DFT results

At the optB88-vdW//rev-vdW-DF2 level, the reaction MoH* + H* → Mo* + H2* on Mo(110) (remark: the same calculation in rev-vdW-DF2 missed its lab check; only an estimate, as no saddle converged) shows an activation barrier from reactants adsorbed at infinite separation of 0.99 eV. At the RPBE//rev-vdW-DF2 level, the reaction Ru(dmpd)* + O* → Ru(CH3C(CH2)CC(CH2)CH3)* + OH* on Ru(10-11) (dmpd: 2,4-dimethylpentadienyl) shows an activation barrier from reactants adsorbed at infinite separation of 1.64 eV.